Calculated properties

r2SCAN+D4 gives Se substituting for S (site 1 of 3) in Ga4TeS3 in Cm (1 in 12) an energy of substitution of 0.20 eV.

r²SCAN gives N replacing C (N_C) (site 1 of 2) in Ti5C4O in R-3m (1 out of 16) an energy of substitution of -1.62 eV.

r²SCAN gives Te replacing Se (Te_Se) (site 4 of 4) in W3MoSe8 in P-6m2 (1 out of 24) (remark: doubtful: it includes the strain energy of another functional's geometry) an energy of substitution of 0.89 eV.

HSE gives Pt replacing Pd (Pt_Pd) in Pd3Te8 in R-3 (1 out of 9) an energy of substitution of -0.06 eV.

r²SCAN gives Pb replacing In (Pb_In) in Ti3Ir4In in P4/mmm (1 out of 4) an energy of substitution of 1.43 eV.

r²SCAN predicts that O replacing C (O_C) (site 1 of 6) in TiHf4NbC6 in P3m1 (1 out of 24) (remark: doubtful) has an energy of substitution of -4.21 eV.

LDA predicts that Se replacing Te (Se_Te) (10-fold site) in Tl5Te3 in I4/mcm (1 out of 12) (remark: doubtful: it includes the strain energy of another functional's geometry) has an energy of substitution of -0.02 eV.

rev-vdW-DF2 predicts that Ag replacing Sn (Ag_Sn) (site 2 of 2) in PbSn4Te5 in C2/m (1 out of 12) (remark: doubtful: it includes the strain energy of another functional's geometry) has an energy of substitution of 0.87 eV.

PBEsol+D3(BJ) predicts that Ge substituting for O (next to 1 Sn) in Ruddlesden-Popper Ba2SnO4 in I4/mmm (1 in 20) (remark: doubtful: it includes the strain energy of another functional's geometry) has an energy of substitution of 7.64 eV.

r2SCAN+rVV10 predicts that Mn substituting for Ta (site 2 of 3) in Ta5Rh in P4/mmm (1 in 20) has an energy of substitution of 0.32 eV.

GGA-PBEsol gives Ir replacing Rh (Ir_Rh) in TaRhCu4 in F-43m (1 out of 4) an energy of substitution of -0.02 eV.

HSE predicts that Mo replacing Mg (Mo_Mg) in antifluorite magnesium germanide (1 out of 32) (remark: doubtful: it includes the strain energy of another functional's geometry) has an energy of substitution of 2.63 eV.

SevenNet-l3i5 (machine-learned potential) gives Cs replacing Ba (Cs_Ba) in BaZnGa in P6_3/mmc (1 out of 8) an energy of substitution of 1.38 eV.

LDA gives Zn substituting for Si in B20 NiSi in P213 (1 in 16) (remark: doubtful: it includes the strain energy of another functional's geometry) an energy of substitution of -0.89 eV.

GGA-PBEsol predicts that Al replacing Sn (Al_Sn) (9-fold site) in Ca3Ni2Sn4 in C2/m (1 out of 16) has an energy of substitution of 0.35 eV.

r2SCAN+rVV10 predicts that Hf replacing Co (Hf_Co) in CoPt3 in Pm-3m (1 out of 8) (remark: doubtful: it includes the strain energy of another functional's geometry) has an energy of substitution of -3.76 eV.